DFT results

Au7Ag6(10-11) surface (R-3m), thickness t = 13.9 Å by DFT (PBEsol) (remark: doubtful: this method may have relaxed the cell to another structure than the given one) → density of states within about 0.2 eV of the Fermi energy 0.277 states/eV per atom
Mg6PtAg2 (P-3m1), (10-10) surface, 8.1 Å film by MS-PBEl (remark: doubtful: the cells may differ in a second way, such as a distortion that only some of them made, so their differences needn't come from the stated change) → density of states within about 0.2 eV of the Fermi energy 0.434 states/eV per atom
TaW4Mo5 (P4/mmm), (101) surface, 12.4 Å film by SG4 (remark: doubtful) → density of states within about 0.2 eV of the Fermi energy 0.694 states/eV per atom
RuCo2Al3 (P4/mmm) by r²SCAN-L → density of states within about 0.2 eV of the Fermi energy 0.376 states/eV per atom
CrFeCoGa (F-43m) by vdW-DF → density of states within about 0.2 eV of the Fermi energy 0.835 states/eV per atom, mean Fermi speed 0.900 10⁵ m/s, DOS spin polarization near EF 93.02 %, largest on-site spin moment 1.613 μ_B
Ta4VGe3(101) surface (I4/mcm), thickness t = 11.1 Å by vdW-DF3-opt1 → density of states within about 0.2 eV of the Fermi energy 0.568 states/eV per atom
TaVB4 (P6/mmm) by optPBE-vdW → density of states within about 0.2 eV of the Fermi energy 0.405 states/eV per atom
Pd3CuZn(010) surface (Cmcm), thickness t = 8.3 Å by HSE12s → density of states within about 0.2 eV of the Fermi energy 0.314 states/eV per atom
HfPd4Zn5 (P4/mmm) by DFT (PBEsol) → density of states within about 0.2 eV of the Fermi energy 0.404 states/eV per atom
ordered Mg2In2.5Ga0.5(100) surface (P-1), thickness t = 10.2 Å by DFT (LDA) → density of states within about 0.2 eV of the Fermi energy 0.478 states/eV per atom
TaPt2Ni(100) surface (Pmmn), thickness t = 11.0 Å by optB86b-vdW → density of states within about 0.2 eV of the Fermi energy 0.511 states/eV per atom
MnFe4PtNi2 (Cm) by optPBE-vdW → density of states within about 0.2 eV of the Fermi energy 1.012 states/eV per atom, DOS spin polarization near EF -44.66 %, largest on-site spin moment 3.052 μ_B
Cs4CaF5 (I4/m) by hybrid DFT (HSE06) → density of states within about 0.2 eV of the Fermi energy 0.121 states/eV per atom
Ta4SiSe8 (F-43m), (001) surface, 15.5 Å film by rVV10 → density of states within about 0.2 eV of the Fermi energy 0.351 states/eV per atom
Y3ZnGa2(10-10) surface (P-3m1), thickness t = 12.9 Å by MS-B86bl → density of states within about 0.2 eV of the Fermi energy 0.700 states/eV per atom
Rh3NiAl6 (P3m1) by DFT (PBEsol) → density of states within about 0.2 eV of the Fermi energy 0.503 states/eV per atom, arithmetic mean of the Voigt and Reuss shear moduli 66.98 GPa, isotropic Young's modulus in the Voigt–Reuss–Hill (VRH) scheme 175.5 GPa, elastic modulus C11 236.1 GPa, elastic modulus C12 110.5 GPa, elastic modulus C13 103.4 GPa
Zr4NS (I41md), (100) surface, 7.9 Å film by DFT (r2SCAN) → density of states within about 0.2 eV of the Fermi energy 0.847 states/eV per atom
TaW2Mo(110) surface (Fm-3m), thickness t = 9.0 Å by AM05 (remark: doubtful) → density of states within about 0.2 eV of the Fermi energy 0.687 states/eV per atom
IrRh2, slab model of the (001) surface, slab thickness of about 11 Å by rMS-RPBEl → density of states within about 0.2 eV of the Fermi energy 1.205 states/eV per atom
MnFe2Pt2Ni (P4/mmm) by DFT (r2SCAN) (remark: not the ground state) → density of states within about 0.2 eV of the Fermi energy 0.649 states/eV per atom, DOS spin polarization near EF -51.43 %, largest on-site spin moment 3.880 μ_B
Zr2O, slab model of the (010) surface, slab thickness of about 8 Å by PBEsol+SOC → density of states within about 0.2 eV of the Fermi energy 1.204 states/eV per atom
Ti6N2O(10-10) surface (P-31m), thickness t = 13.4 Å by DFT (r2SCAN) → density of states within about 0.2 eV of the Fermi energy 0.628 states/eV per atom
Ni3S2(0001) surface (R32), thickness t = 9.3 Å by DFT (r2SCAN) → density of states within about 0.2 eV of the Fermi energy 0.813 states/eV per atom
TiAl (I41/amd), (001) surface, 13.1 Å film by DFT (r2SCAN) → density of states within about 0.2 eV of the Fermi energy 0.692 states/eV per atom